Calculated properties

1. Yb-doped m-HfO2 (P21/c), 6.25 cat% Yb, with 1.56% compensating O vacancies, relaxed lattice parameters and positions (zero stress), one Hf30Yb2O63 SQS, no configurational averaging: r²SCAN+rVV10 effective coordination number of ytterbium 6.3, average bond length lav of Yb 2.210 Å, effective coordination number of hafnium 6.7, average bond length lav of Hf 2.125 Å, effective coordination number of oxygen 3.4, average bond length lav of O 2.129 Å
2. vacancy-compensated Yb-doped Pca2₁ ZrO2, Yb on 6.25% of cation sites and vacancies on 1.56% of O sites, relaxed lattice parameters and positions (zero stress), one Zr30Yb2O63 SQS, no configurational averaging: r²SCAN+rVV10 effective coordination number of ytterbium 6.4, average bond length lav of Yb 2.231 Å, effective coordination number of zirconium 6.7, average bond length lav of Zr 2.144 Å, effective coordination number of oxygen 3.4, average bond length lav of O 2.147 Å